DFT results

NbIn$_{3}$O$_{4}$ (space group No. 44)
functional: r2SCAN
density: 5.511 g/cm³
mean distance to the nearest neighbour: 2.040 Å
lattice constant a: 6.257 Å
lattice constant b: 7.836 Å
lattice constant c: 6.161 Å
mean distance from the In site to its first shell of neighbours: 2.415 Å